Calculated properties

1. H interstitial in amorphous In-Ga-Zn-O (In:Ga:Zn = 3:1:1), In–H–Zn bridge in charge state -1, In–H 1.79 Å, H–Zn 1.85 Å, min. H···O separation 2.42 Å: r2SCAN meta-GGA (remark: a learned potential made the glass; this method's wavenumbers just missed their lab check) harmonic ν_max of H 1576 cm-1, net atomic charge of H from Bader analysis -0.40 e
2. H interstitial in amorphous Ga-Zn-O (Ga:Zn = 5:1), q = -1, H–Ga = 1.64 and 1.71 Å, nearest O at 2.25 Å from H: r2SCAN meta-GGA (remark: a learned potential made the glass; this method's wavenumbers just missed their lab check) harmonic ν_max of H 1924 cm-1, net atomic charge of H from Bader analysis -0.48 e